Computed values

crystal, case, method, Wiberg bond index of the Zn–S bond to the leaving group, intrinsic atomic orbital partial charge on the central zinc atom [e], leaving S atom charge (IAO) [e], Wiberg index for the partially formed Zn-Br bond
transition state in the aqueous cleavage of the Zn-S bond of Zn(OH)(H2O)2-SH (a cluster model of ZnS) by HBr, "3 further explicit waters, etchant at 1 mol/L, its parts already together, direct path with no adduct; at this point: Zn-Br forms and Zn-S breaks", ωB97M-V/SMD//B3LYP-D4, 0.08, 1.50, -0.81, 0.24